Calculated properties

* downeyite (selenious anhydride), -2% (001) biaxial strain: r2SCAN+D3(BJ) strain normal to the (001) plane 0.187 %
* FeCoNi2 (P4/mmm), +1% biaxial strain in the (001) plane: r2SCAN strain normal to the (001) plane -0.972 %
* tetragonal BaNiPF (P4/nmm, No. 129), +1.6% (001) biaxial strain: r2SCAN strain normal to the (001) plane -1.630 %
* tetragonal CaMgS2 (P4/mmm, No. 123), +2.4% (001) biaxial strain: HSE06 strain normal to the (001) plane -0.996 %
* tetragonal TiMo7 (P4/mmm, No. 123), -1% (001) biaxial strain: r2SCAN strain normal to the (001) plane 0.688 %
* chalcopyrite zinc tin nitride, +1% (001) biaxial strain: HSE06 strain normal to the (001) plane -1.175 %
* stannite copper manganese tin selenide (I-42m, No. 121), -1% (001) biaxial strain: r2SCAN strain normal to the (001) plane 1.298 %
* MnGa2Se4 (I-4), -1.2% biaxial strain in the (001) plane: HSE06 strain normal to the (001) plane 1.276 %
* KCoO2 (P4/nmm), -1% biaxial strain in the (001) plane: HSE06 (remark: not the ground state) strain normal to the (001) plane 0.918 %
* tetragonal Ba2InO3Br (P4/nmm, No. 129), -2% (001) biaxial strain: r2SCAN strain normal to the (001) plane 2.549 %
* NbMoPd (P4/nmm), -2% biaxial strain in the (001) plane: r2SCAN strain normal to the (001) plane 2.452 %
* CuAl2-type Ta2Ni, +3% (001) biaxial strain: r2SCAN strain normal to the (001) plane -2.059 %
* anatase-type TaNO, -1.5% (001) biaxial strain: r2SCAN strain normal to the (001) plane 2.210 %
* tetragonal ordered Hg0.2Zn0.8S (I-4, No. 82), +0.8% (001) biaxial strain: r2SCAN strain normal to the (001) plane -1.009 %
* chalcopyrite CuBSe2 (I-42d), +0.5% biaxial strain in the (001) plane: r2SCAN strain normal to the (001) plane -0.535 %
* tetragonal ScTiZr6Cu4 (I4mm, No. 107), -2.4% (001) biaxial strain: r2SCAN strain normal to the (001) plane 2.896 %
* tetragonal MgZn2O3 (I4/mmm, No. 139), +1.6% (001) biaxial strain: r2SCAN strain normal to the (001) plane -1.487 %
* tetragonal PbSnSe2 (P4/mmm, No. 123), -0.8% (001) biaxial strain: r2SCAN strain normal to the (001) plane 0.164 %
* Cu2InAlSe4 (I-4), +1.5% biaxial strain in the (001) plane: HSE06 strain normal to the (001) plane -1.840 %
* tetragonal Ir2PtNi (I-4m2, No. 119), +0.75% (001) biaxial strain: r2SCAN strain normal to the (001) plane -0.708 %
* tetragonal Cs2SrF4 (I4/mmm, No. 139), -1% (001) biaxial strain: r2SCAN strain normal to the (001) plane 0.592 %
* tetragonal TiPt6Pd (P4/mmm, No. 123), +1% (001) biaxial strain: r2SCAN strain normal to the (001) plane -1.212 %
* YCu4Zn2 (I4/mmm), +0.75% biaxial strain in the (001) plane: r2SCAN strain normal to the (001) plane -0.448 %
* Cu2InGaTe4 (I-42m), +1.5% biaxial strain in the (001) plane: r2SCAN strain normal to the (001) plane -1.729 %